Computed values

Zn2MgTe3 [No. 36]
functional: HISS
calculated band gap: 2.8 eV

BaSb2Ga2O7 [No. 155]
functional: hybrid DFT (HSE06)
calculated band gap: 4.4 eV

Ni2Co5Rh [No. 59]
functional: hybrid DFT (HSE06)
calculated band gap: 0.0 eV

TiHfGe [No. 139]
functional: DFT (r2SCAN)
calculated band gap: 0.0 eV

Ti3FeRu5Si3 [Imm2]
functional: HISS+SOC
calculated band gap: 1.2 eV

Hg2SeTe [Pmn21]
functional: HSE12s
calculated band gap: 0.0 eV

(11-20) ordered Cd0.5Hg0.5S0.25Se0.75 surface [No. 156], 4.3 Å film
functional: HISS
calculated band gap: 2.9 eV

AlGa2Ag3S6 [No. 82]
functional: hybrid DFT (HSE06)
calculated band gap: 2.6 eV

(100) WVTi surface [No. 129], 10.8 Å film
functional: hybrid DFT (HSE06)
calculated band gap: 0.0 eV

AlIrRuTi [No. 216]
functional: hybrid DFT (HSE06)
calculated band gap: 1.0 eV

(10-10) Mn3Sc2Ge surface [No. 194], 4.2 Å film
functional: DFT (PBEsol)
calculated band gap: 0.0 eV

GaIn2Sr4 [No. 166]
functional: DFT (PBEsol)
calculated band gap: 0.0 eV

B2PSb [R3m], (11-20) surface, 8.6 Å film
functional: sX-LDA
calculated band gap: 0.7 eV

(010) Sn2Au3Pd4 surface [No. 12], 6.2 Å film
functional: WC
calculated band gap: 0.0 eV

(110) TiSe surface [No. 62], 4.5 Å film
functional: DFT (PBEsol)
remark: doubtful: so small a gap may close between the k-points
calculated band gap: 0.0 eV

(11-20) ZnLiNaTe2 surface [No. 156], 8.8 Å film
functional: hybrid DFT (HSE06)
calculated band gap: 2.7 eV

U2TlSe6 [Immm]
functional: hybrid DFT (HSE06)
calculated band gap: 0.0 eV

Zn2Pd6B, film, in (111) orientation,, about 9 Å thick (on the ordered crystal's own axes)
functional: hybrid DFT (HSE06)
calculated band gap: 0.0 eV

(100) Pb3S2Se surface [No. 71], 8.4 Å film
functional: hybrid DFT (HSE06)
calculated band gap: 1.9 eV

WC-type WN
functional: vdW-DF2
calculated band gap: 0.0 eV

NiAl8MoTi2 [No. 156]
functional: hybrid DFT (HSE06)
calculated band gap: 0.0 eV

ordered In0.25Ga0.75Se [No. 8]
functional: HSE06+D3
calculated band gap: 1.7 eV

ScAgSn [P-6m2], (11-20) surface, 7.0 Å film
functional: DFT (PBEsol)
calculated band gap: 0.0 eV

BeZn3S2Te2 [No. 6]
functional: PBE0
calculated band gap: 2.3 eV